First-principles data

Th2H2Se3 [Immm] by DFT-r2SCAN -> theoretical min. direct gap 1.29 eV, theoretical band gap with SOC 1.06 eV
RhZn2In [I-4m2] by DFT-r2SCAN -> ωp 5.28 eV, rms band velocity at the Fermi level 7.60 ×10⁵ m/s, bulk resistivity × electron mean free path 13.7 ×10⁻¹⁶ Ω m², ωp,min 4.42 eV, largest principal value of ωp 5.66 eV, ρ × λ (best axis) 12.0 ×10⁻¹⁶ Ω m²
InZn2Pt2PdZr3 [Amm2] by DFT-r2SCAN -> Zr 4d electron count per atom (filled states) 3.1, DOS-weighted average of E − EF over occupied Zr 4d states -2.52 eV, Pd 4d electron count per atom (filled states) 9.4, DOS-weighted average of E − EF over occupied Pd 4d states -3.54 eV, Pt 5d electron count per atom (filled states) 8.9, DOS-weighted average of E − EF over occupied Pt 5d states -4.08 eV
C9H10N2OS [P21] by r²SCAN+rVV10 -> zz component of the O electric-field-gradient tensor in its principal axis system 14.3 ×10²¹ V/m², asymmetry parameter η of the O EFG tensor 0.09, magnitude of the O quadrupole coupling constant 8.87 MHz, frequency of the uppermost O NQR line 2.66 MHz, zz component of the S electric-field-gradient tensor in its principal axis system 2.95 ×10²¹ V/m², asymmetry parameter η of the S EFG tensor 0.40
C4H4Br2O4 [P21/c] by r²SCAN+rVV10 -> theoretical band gap 3.92 eV
TaPdF6 [I4/mmm] by DFT-r2SCAN -> mean net atomic charge of Pd from Bader analysis 0.88 e, mean net atomic charge of Ta from Bader analysis 3.28 e, mean net atomic charge of F from Bader analysis -0.69 e
RbHPO3F [P21/c] by DFT-r2SCAN -> distance to the convex hull 0.0 meV per atom, cohesion energy 4.55 eV/atom, mass density 2.88 g/cm^3
double perovskite MgLaNaTeO6 by DFT-r2SCAN -> electron effective mass along the b axis 0.48 mₑ, electron effective mass along an axis tilted 7 degrees from [101] 0.58 mₑ, electron effective mass along an axis tilted 26 degrees from [10−1] 0.60 mₑ